{"formula": "C3H3N7O3", "sg": "P-1", "case": "under biaxial strain of -0.8% in the (100) plane", "xc": "PET-MAD-S 1.6+D3(BJ) (machine-learned potential)", "elastic strain energy [meV per atom]": 0.114, "average in-plane stress (tensile positive) [GPa]": -0.218}
{"formula": "MnP-type tungsten phosphide", "sg": "Pnma", "case": "-0.75% [010] uniaxial strain", "xc": "PET-OMAD-S (machine-learned potential)", "elastic strain energy [meV per atom]": 0.505, "σ (uniaxial, tension positive) [GPa]": -1.515}
{"formula": "beta-MoNi4", "case": "+1.5% [110] uniaxial strain", "xc": "PET-OMat-S (machine-learned potential)", "elastic strain energy [meV per atom]": 1.572, "σ (uniaxial, tension positive) [GPa]": 2.939}
{"formula": "Bi8Te3", "sg": "R-3m", "case": "uniaxial [0001] strain of -3%, laterally clamped", "xc": "GFN1-xTB (tight binding)", "elastic strain energy [meV per atom]": 8.201, "σ (uniaxial, tension positive) [GPa]": -2.797}
{"formula": "YCo2NiGa4", "sg": "R-3m", "case": "-1% uniaxial strain along [0001]", "xc": "MACE-MPA-0 (machine-learned potential)", "elastic strain energy [meV per atom]": 0.628, "σ (uniaxial, tension positive) [GPa]": -1.312}
{"formula": "Bi6S2Te7", "sg": "C2/m", "case": "under biaxial strain of -1.5% in the (100) plane", "xc": "PET-MAD-S 1.6+D3(BJ) (machine-learned potential)", "elastic strain energy [meV per atom]": 3.061, "average in-plane stress (tensile positive) [GPa]": -0.970}
{"formula": "ZrSnSSe3", "case": "ultrathin sheet, +2% in-plane uniaxial strain perpendicular to the shortest lattice vector", "xc": "MACE-MPA-0 (machine-learned potential)", "elastic strain energy [meV per atom]": 2.302, "uniaxial membrane stress (negative in compression) [N/m]": 0.849}
{"formula": "SnSi7C2Ge6", "sg": "R3m", "case": "+1.6% biaxial strain in the (0001) plane, other dimensions held", "xc": "PET-OMat-S (machine-learned potential)", "elastic strain energy [meV per atom]": 5.884, "average in-plane stress (tensile positive) [GPa]": 2.912}
{"formula": "Ca2HfTiO6", "sg": "I4/m", "case": "+0.8% [100] uniaxial strain", "xc": "SevenNet-0 (machine-learned potential)", "elastic strain energy [meV per atom]": 0.459, "σ (uniaxial, tension positive) [GPa]": 1.496}
{"formula": "Ba2MgUO6", "sg": "Fm-3m", "case": "+1% biaxial strain in the (111) plane", "xc": "r2SCAN+SOC", "elastic strain energy [meV per atom]": 2.113, "average in-plane stress (tensile positive) [GPa]": 2.267}
{"formula": "ilmenite-type zinc metatitanate", "sg": "R-3", "case": "+3% biaxial (0001) strain at constant perpendicular cell length", "xc": "PBEsol", "elastic strain energy [meV per atom]": 26.50, "average in-plane stress (tensile positive) [GPa]": 13.30}
{"formula": "Na2O (sodium oxide)", "sg": "Fd-3m", "case": "under biaxial strain of -2% in the (111) plane", "xc": "r²SCAN", "elastic strain energy [meV per atom]": 1.951, "average in-plane stress (tensile positive) [GPa]": -0.376}
{"formula": "InGaAl8As4P6", "sg": "Pm", "case": "under biaxial strain of +1.5% in the (001) plane", "xc": "PET-OMAD-S (machine-learned potential)", "elastic strain energy [meV per atom]": 4.832, "average in-plane stress (tensile positive) [GPa]": 2.305}
{"formula": "Sc3IrO6", "sg": "R-3", "case": "under biaxial strain of +0.5% in the (0001) plane", "xc": "SevenNet-l3i5 (machine-learned potential)", "elastic strain energy [meV per atom]": 0.362, "average in-plane stress (tensile positive) [GPa]": 0.949}
{"formula": "TaW5Mo4", "sg": "P4/mmm", "case": "+3% biaxial strain in the (001) plane", "xc": "PBEsol", "elastic strain energy [meV per atom]": 43.46, "average in-plane stress (tensile positive) [GPa]": 14.36}
{"formula": "ordered In0.8Ga0.2N", "sg": "I-4", "case": "under biaxial strain of +2.4% in the (001) plane", "xc": "r²SCAN", "elastic strain energy [meV per atom]": 7.869, "average in-plane stress (tensile positive) [GPa]": 3.478}
{"formula": "YBrClI", "sg": "P-1", "case": "-1% uniaxial strain along [010]", "xc": "r2SCAN+D3(BJ)", "elastic strain energy [meV per atom]": 0.494, "σ (uniaxial, tension positive) [GPa]": -0.519}
{"formula": "Rb3KCa2Pb2", "sg": "Pm", "case": "under biaxial strain of +1% in the (100) plane", "xc": "r²SCAN", "elastic strain energy [meV per atom]": 0.410, "average in-plane stress (tensile positive) [GPa]": 0.141}
{"formula": "ordered Ge0.5Sn0.5Te", "sg": "P4/mmm", "case": "+3% shear deformation between [001] and [110]", "xc": "LDA", "elastic strain energy [meV per atom]": 1.792, "shearing stress (τ) [GPa]": 0.682}
{"formula": "ZrTa2Mo2C5", "sg": "C2/m", "case": "under biaxial strain of +2% in the (100) plane", "xc": "PET-OMat-S (machine-learned potential)", "elastic strain energy [meV per atom]": 15.43, "average in-plane stress (tensile positive) [GPa]": 10.55}
{"formula": "CuGa4MnSe8", "sg": "R3m", "case": "+4.5% biaxial (0001) strain at constant perpendicular cell length", "xc": "SevenNet-0 (machine-learned potential)", "elastic strain energy [meV per atom]": 37.44, "average in-plane stress (tensile positive) [GPa]": 5.544}
{"formula": "φ-AgIn2", "case": "+1.5% [110] uniaxial strain", "xc": "MACE-MPA-0 (machine-learned potential)", "elastic strain energy [meV per atom]": 0.473, "σ (uniaxial, tension positive) [GPa]": 0.428}
{"formula": "HfTiCSi", "sg": "Pm", "case": "under biaxial strain of +3% in the (100) plane", "xc": "PET-OMAD-S (machine-learned potential)", "elastic strain energy [meV per atom]": 23.72, "average in-plane stress (tensile positive) [GPa]": 8.454}
{"formula": "C13H10N4O5", "sg": "C2", "case": "under biaxial strain of +1.5% in the (010) plane", "xc": "r2SCAN+D3(BJ)", "elastic strain energy [meV per atom]": 0.410, "average in-plane stress (tensile positive) [GPa]": 0.454}
{"formula": "Cu6V2S4TeSe3", "sg": "Cm", "case": "under biaxial strain of +0.5% in the (001) plane", "xc": "SevenNet-0+D3(BJ) (machine-learned potential)", "elastic strain energy [meV per atom]": 0.195, "average in-plane stress (tensile positive) [GPa]": 0.303}
{"formula": "MgYNi4", "sg": "F-43m", "case": "-1% uniaxial strain along [110]", "xc": "PET-OMat-S (machine-learned potential)", "elastic strain energy [meV per atom]": 0.745, "σ (uniaxial, tension positive) [GPa]": -1.680}
{"formula": "Nb3VO10", "sg": "P1", "case": "under biaxial strain of +0.8% in the (001) plane", "xc": "PBEsol", "elastic strain energy [meV per atom]": 0.817, "average in-plane stress (tensile positive) [GPa]": 1.608}
{"formula": "γ-CsPbI3", "sg": "Pnma", "case": "+1.5% biaxial strain in the (001) plane", "xc": "PBEsol", "elastic strain energy [meV per atom]": 0.948, "average in-plane stress (tensile positive) [GPa]": 0.334}
{"formula": "InSe", "sg": "C2/m", "case": "-1.5% biaxial strain in the (100) plane", "xc": "PET-MAD-S 1.6+D3(BJ) (machine-learned potential)", "remark": "doubtful: it relaxed to a cell whose proportions differ from the given one's by over 8%", "elastic strain energy [meV per atom]": 2.279, "average in-plane stress (tensile positive) [GPa]": -0.900}
{"formula": "C2H2N4O12", "sg": "P21/c", "case": "under biaxial strain of +2.4% in the (010) plane", "xc": "r2SCAN+D3(BJ)", "elastic strain energy [meV per atom]": 0.683, "average in-plane stress (tensile positive) [GPa]": 0.370}
{"formula": "Na6CrFeSi2C2O14", "sg": "Pm", "case": "+1.5% shear deformation between [010] and [100]", "xc": "MACE-MPA-0 (machine-learned potential)", "remark": "not the ground state", "elastic strain energy [meV per atom]": 0.261, "shearing stress (τ) [GPa]": 0.462}
{"formula": "Rh4Co5Ni", "sg": "P-6m2", "case": "+3% uniaxial strain along [11-20], other dimensions held", "xc": "PBEsol", "remark": "doubtful", "elastic strain energy [meV per atom]": 12.85}